A neutral palladium vacancy defect (Vac_Pd) in ZrPdSn (space group P6_3/mmc, #194) (36-atom cell, from the pure elements) was studied in PET-MAD-S 1.6 (machine-learned potential), where its E_f equals 1.63 eV. A neutral bismuth vacancy defect (Vac_Bi) in Mg2GaBiO6 (space group R3, #146) (40-atom cell, from the pure elements) was studied in rMS-RPBEl (remark: doubtful: it includes the strain energy of another functional's geometry), where its E_f equals 7.92 eV. A neutral yttrium vacancy defect (Vac_Y) (11-fold site) in Y6AlSb2 (space group P-62m, #189) (27-atom cell, from the pure elements) was studied in HSE06 (remark: doubtful: it includes the strain energy of another functional's geometry), where its E_f equals 1.92 eV. A neutral yttrium vacancy defect (Vac_Y) in LaY2Fe9 (space group R-3m, #166) (36-atom cell, from the pure elements) was studied in PBEsol, where its E_f equals 3.24 eV. Within r2SCAN, a neutral antimony vacancy defect (Vac_Sb) (site 1 of 2) in In2PSb (space group P-3m1, #164) (36-atom cell, from the pure elements) is found to have an E_f of 0.15 eV. Within PET-OMAD-S (machine-learned potential), a neutral tantalum vacancy defect (Vac_Ta) (site 3 of 3) in Ta3W3Mo (space group Cm, #8) (28-atom cell, from the pure elements) is found to have an E_f of 3.76 eV. A neutral O interstitial in VGa2O4 (space group Imma) (28-atom cell, from the pure elements) was studied in r2SCAN, where its E_f equals -0.70 eV. Within HSE06, a neutral rhodium vacancy defect (Vac_Rh) (site 2 of 3) in WRh3 (space group C2/m, #12) (32-atom cell, Rh-rich) (remark: doubtful: it includes the strain energy of another functional's geometry) is found to have an E_f of 3.31 eV. A neutral germanium-on-gallium antisite (Ge_Ga) in Ga6Ge5 (space group R-3c, #167) (44-atom cell, Ga-rich) was studied in SCAN (remark: doubtful: it includes the strain energy of another functional's geometry), where its E_f equals 0.49 eV. A neutral oxygen vacancy defect (Vac_O) (site 3 of 3) in AgInSe2O8 (space group C2/m, #12) (36-atom cell, from the pure elements) was studied in rev-vdW-DF2 (remark: doubtful: it includes the strain energy of another functional's geometry), where its E_f equals 1.08 eV. A neutral bromine-on-chlorine antisite (Br_Cl) in SnClBr (space group Pnma, #62) (24-atom cell, from the pure elements) was studied in MACE-MPA-0 (machine-learned potential) (remark: doubtful: it includes the strain energy of another functional's geometry), where its E_f equals 0.43 eV. Within PBEsol, a neutral carbon vacancy defect (Vac_C) (site 3 of 6) in Hf2WSi3C6 (space group P3m1, #156) (36-atom cell, from the pure elements) is found to have an E_f of 1.41 eV. Within r2SCAN+D3(BJ), a neutral zinc vacancy defect (Vac_Zn) in Hg3ZnSe2Te2 (space group R3m, #160) (32-atom cell, from the pure elements) is found to have an E_f of 1.80 eV. Within vdW-DF-C09, a neutral scandium-on-aluminum antisite (Sc_Al) in Sc9HfAl2 (space group P4/mmm, #123) (24-atom cell, from the pure elements) (remark: doubtful: it includes the strain energy of another functional's geometry) is found to have an E_f of 1.42 eV. A neutral sulfur-on-tellurium antisite (S_Te) (site 2 of 3) in BaAg2SiSTe3 (space group P1, #1) (32-atom cell, from the pure elements) was studied in LDA (remark: doubtful: it includes the strain energy of another functional's geometry), where its E_f equals -0.74 eV. A neutral Pd vacancy (site 3 of 3) in Y2Pd4GaSn3 (space group P-4m2) (30-atom cell, from the pure elements) was studied in r2SCAN, where its E_f equals 1.15 eV. Within r2SCAN, a neutral palladium vacancy defect (Vac_Pd) in HfRhPdSn (space group F-43m, #216) (32-atom cell, from the pure elements) is found to have an E_f of 0.65 eV. Within vdW-DF, a neutral O vacancy in tetragonal PdO (space group P42/mmc) (32-atom cell, O-rich) (remark: doubtful: it includes the strain energy of another functional's geometry) is found to have an E_f of 1.88 eV. Within PET-OMat-S+D3(BJ) (machine-learned potential), a neutral potassium vacancy defect (Vac_K) (19-fold site) in KGa3 (space group F222, #22) (24-atom cell, K-rich) is found to have an E_f of 1.04 eV. A neutral As-on-Sn antisite in SnSi2As4 (space group P-42m) (28-atom cell, from the pure elements) was studied in r2SCAN, where its E_f equals 0.75 eV. Within PBEsol, a neutral phosphorus vacancy defect (Vac_P) in InAlPAs (space group I2_12_12_1, #24) (32-atom cell, from the pure elements) (remark: doubtful) is found to have an E_f of 3.07 eV. Within r2SCAN, a neutral mercury self-interstitial (Hg_i) in Hg2Zn5Se2Te5 (space group P1, #1) (28-atom cell, from the pure elements) is found to have an E_f of 1.87 eV. A neutral indium-on-hafnium antisite (In_Hf) in Hf2Zr2Co2In5 (space group P2/m, #10) (33-atom cell, from the pure elements) was studied in PBEsol, where its E_f equals 1.41 eV. Within HSE06, a neutral Te vacancy (site 3 of 4) in Mo3VTe8 (space group P-6m2) (36-atom cell, from the pure elements) (remark: doubtful: it includes the strain energy of another functional's geometry) is found to have an E_f of 1.79 eV. A neutral tin vacancy defect (Vac_Sn) in SnGeSi2Se8 (space group C2, #5) (48-atom cell, from the pure elements) was studied in LDA (remark: doubtful: it includes the strain energy of another functional's geometry), where its E_f equals 4.02 eV. A neutral rhodium-on-iridium antisite (Rh_Ir) (site 2 of 2) in MoIr6Rh (space group P-6m2, #187) (24-atom cell, from the pure elements) was studied in r2SCAN, where its E_f equals -0.01 eV. A neutral Sn-on-Pt antisite (next to 3 Lu and 6 Sn) in LuPtSn (space group P31m) (27-atom cell, from the pure elements) was studied in SOGGA11 (remark: doubtful: it includes the strain energy of another functional's geometry), where its E_f equals 3.37 eV. Within LDA, a neutral K vacancy in CsKCdSn (space group Amm2) (32-atom cell, from the pure elements) (remark: doubtful: it includes the strain energy of another functional's geometry) is found to have an E_f of 0.99 eV. Within r2SCAN+D3(BJ), a neutral Mg vacancy in Li3MgAl4 (space group P-4m2) (32-atom cell, from the pure elements) (remark: doubtful: it includes the strain energy of another functional's geometry) is found to have an E_f of -0.23 eV. A neutral Zn vacancy (next to 3 Se and 1 Te) in Zn3Se2Te (space group C222) (24-atom cell, from the pure elements) was studied in AM05 (remark: doubtful: it includes the strain energy of another functional's geometry), where its E_f equals 2.73 eV. Within PBEsol, a neutral nickel vacancy defect (Vac_Ni) (site 1 of 4) in MnFePd2Ni4 (space group Pmm2, #25) (32-atom cell, from the pure elements) is found to have an E_f of 1.78 eV. Within HSE06, a neutral nitrogen self-interstitial (N_i) in Zr4TiN5 (space group I4/m, #87) (30-atom cell, from the pure elements) (remark: doubtful: it includes the strain energy of another functional's geometry) is found to have an E_f of 2.43 eV.